- Fe4K4O7Cl2 in P-3: GGA-PBE formation enthalpy -1.53 eV per atom
- RuNiBa2O6 in C2/m: r2SCAN+U calculated minimum vertical gap between the valence and conduction bands 1.07 eV
- Ca2PtAu in Fm-3m, compare: structure: RPBE RPBE band gap 0.00 eV
- TaAcO4 in Cmc2_1: r²SCAN calculated minimum vertical gap between the valence and conduction bands 3.82 eV